HSE06 hybrid DFT run on V15Rh (space group Pm-3m, No. 221) finished: density of states within about 0.4 eV of the Fermi energy = 1.123 states/eV per atom
HSE06 hybrid DFT run on Zn2Cd4S5Se (space group P1, No. 1) finished: enthalpy of formation = -0.83 eV/atom
r2SCAN meta-GGA run on Hf3Fe2Cu (space group P4/mmm, No. 123), (110) slab, 4.4 Å thick film finished: E_surf = 2.02 J/m²
r2SCAN meta-GGA run on KIO3 (space group Pmn21) (remark: doubtful: two programs disagree under PBEsol) finished: enthalpy of formation = -1.10 eV/atom [observed: KIO3 (P1): formation enthalpy -501.4 kJ/mol, or -1.039 eV/atom (298 K)]
r2SCAN meta-GGA run on Sr2CaMgCl8 (space group Immm, No. 71) finished: enthalpy of formation = -2.58 eV/atom
HSE06 hybrid DFT run on RbScS2 (space group R-3m), (11-20) surface, 7.6 Å film finished: calculated band gap = 3.25 eV
PBEsol+SOC run on ZrP2S6 (space group P42/m), Pb substituting for P, 1 in 8 finished: net spin magnetic moment per cell = 0.997 Bohr magnetons, largest on-site spin moment = 0.254 Bohr magnetons, maximum absolute local orbital moment = 0.001 Bohr magnetons
DFT (PBEsol) run on Hf4NbC4N (space group R-3m, No. 166), Hf-site vanadium (next to 6 C), 1 out of 16 finished: density of states within about 0.4 eV of the Fermi energy = 0.265 states/eV per atom